Calculated properties

According to RPBE//rev-vdW-DF2, the molybdenum film growth reaction Mo(CH2CHCHCH2)3(g) + 8 O3(g) → Mo(s) + 12 CO2(g) + 9 H2(g) (remark: this method missed its lab check, putting depositions too far uphill) has an electronic energy change of the reaction, ΔE of -60.16 eV, a reaction free energy at 200 °C with each gas at 1 bar of -68.64 eV, a reaction free energy at 300 °C with each gas at 1 bar of -70.15 eV and a reaction free energy at 400 °C with each gas at 1 bar of -71.68 eV. According to r2SCAN+rVV10//rev-vdW-DF2, the reaction Ru(CH2CHCH2)2(cod)(g) + 3 CH3CH2OH(g) → Ru(s) + 14/3 CH3CHCH2(g) + 3 CH3CHO(g) (cod: 1,5-cyclooctadiene) (remark: this method missed its lab check, putting depositions too far uphill) has an electronic energy change of the reaction, ΔE of 1.63 eV, a reaction free energy at 200 °C with each gas at 1 bar of -2.60 eV, a reaction free energy at 300 °C with each gas at 1 bar of -3.38 eV and a reaction free energy at 400 °C with each gas at 1 bar of -4.16 eV.